Computed values

1. Co/Si-terminated CoSi₂(110) with one Si atom in the outermost plane replaced by Br, relaxed Br position: off-site: BEEF-vdW on rescaled rev-vdW-DF2 geometries (remark: the same calculation in rev-vdW-DF2 missed its lab check on pure metals) substitution energy of Br for Si (Br referenced to gas-phase HBr minus ½ H₂, Si to solid Si) -0.06 eV, ΔE_seg (this site minus the equivalent site at 3.8 Å depth) -3.51 eV
2. unsupported 6-cation-layer slab model of the rutile (P42/mnm) TiO₂ (101) surface, 2×1 supercell, on each face 1 × (3 O → 2 N) per 50 Å²: one-shot HSE06 on r2SCAN+rVV10 orbitals and geometries (remark: not checked against measurements; one-shot gaps come out too wide in this compound; the k-mesh can miss a band edge) mean electron affinity of the two faces 4.13 eV, computed energy band gap (counting any surface states) 3.72 eV
3. α-quartz SiO₂, fluorine–zirconium complex (F(O)–Zr(Si)), charge 0, spin 1/2, about C1 symmetry, nucleus: O with 1 Si at 1.60 Å and 1 Zr at 1.93 Å, 1.93 Å from the atom with the most spin: hybrid DFT (HSE06) (remark: this charge is never the stable one) ¹⁷O A-tensor eigenvalue of smallest magnitude 1.61 MHz, principal component of A(¹⁷O) with the second-largest magnitude 3.77 MHz, ¹⁷O HFC principal value Aii (greatest in magnitude) 5.32 MHz, core contribution to the ¹⁷O Fermi contact term -1.00 MHz
4. GaN(0001):F (3 F per 4 top Ga), etch step *GaF2 + HF(g) → *GaF2-F + H (on 1 N) (HF splitting its H-F bond), surface unit cell of 1.05 nm²: rev-vdW-DF2//r2SCAN+rVV10 (remark: not checked against measurements; the polar slab has an unscreened field) activation energy from the adsorbed state 1.50 eV, ETS relative to the separated reactants 0.47 eV
5. beta-Ga₂O₃ (space group #12), beryllium–indium complex (Be(Ga)–In(Ga)), charge +1, spin 1, on the Ga site with 4 O at a mean 1.84 Å and the Ga site with 6 O at a mean 2.00 Å, about C1 symmetry, nucleus: O with 1 Be at 1.73 Å and 2 Ga at 1.93 to 2.11 Å, 2.59 Å from the atom with the most spin: hybrid DFT (HSE06) l = 1 component of the spin population in the atom's PAW sphere 0.607 electrons
6. hydroxylated α-Al2O3(0001), with 15.3 bridging OH per nm², band of the bend of OH bonded to two Al (the 3rd highest in wavenumber of 3 such; one mode per cell) at the reacting site before the step O-H* + Si(nPr)Cl3 → O-Si(nPr)Cl2* + HCl, 1.4 nm² cell: rev-vdW-DF2 (remark: not checked against measurements; less sure, as it couples to atoms that were held) infrared intensity I⊥ (per cell, field perpendicular to the surface plane) 4.9 km/mol
7. hydroxylated monoclinic HfO2(-111), with 2.3 terminal OH and 2.3 bridging OH per nm², gain peak (mostly the antisymmetric C-H stretch of CH3 bonded to C) in the infrared difference spectrum (after less before, reacting groups only, field normal to the surface, 20 cm-1 line width) of the step O-H* + GaEt3 → O-GaEt2* + C2H6, 1.3 nm² cell: r2SCAN+rVV10 (remark: not checked against measurements; the product may have lower forms) per-cell gain in infrared absorption intensity, given as that of one equally tall line 39 km/mol
8. interstitial carbon close to the interface of SiO₂ with the (11̄00) face of 4H-SiC, 0.9 Å into the 4H-SiC from interface 1, bonded to 3 C at charge +2, bonded to 3 C + 1 Si at charge -2: HISS (remark: one site in one model; includes a wider rearrangement of the stack; the defect moves or rebonds away from this site; the same calculation in HSE06 missed its lab check) defect effective U parameter centered on charge state +1 1.23 eV, defect effective U parameter centered on charge state 0 1.27 eV, defect effective U parameter centered on charge state -1 0.60 eV
9. the aqueous half-reaction [VO2F2]⁻ + H2O + e⁻ ⇌ [VOF2(OH)2]²⁻: ωB97M-V/SMD//B3LYP-D4 with no outer waters and a literature proton hydration energy (remark: this method missed its lab check; the method's mean absolute error on like measurements is 0.49 V) E°_red (vs. SHE) 0.02 V
10. zinc-blende GaSb (space group #216), interstitial copper atom (Cuᵢ), defect charge +1, carrier-phonon scattering not included: r2SCAN + T-matrix and Boltzmann transport (remark: this method missed its lab check on dopants that give free carriers; the defect's scattering is probably a little low) defect concentration at which κ_latt(300 K) is 10% below its defect-free value 1.6e+19 cm^-3, defect concentration at which κ_latt(300 K) is 50% below its defect-free value 2.3e+20 cm^-3
11. reaction Zr(CH3O)(MeCp)* → Zr(CH3O)* + (MeCp)* on Al-terminated D023-ZrAl3(110): RPBE//rev-vdW-DF2 (remark: this method puts whole depositions too far uphill) reaction energy at infinite separation of the adsorbed species 1.01 eV
12. ScAl (space group #221), suspended (110)-oriented film, 1.43 nm in thickness,, thickness of 6 atomic planes: RPBE on rescaled r2SCAN geometries (remark: this method missed its lab check on elements' work functions) work function 3.44 eV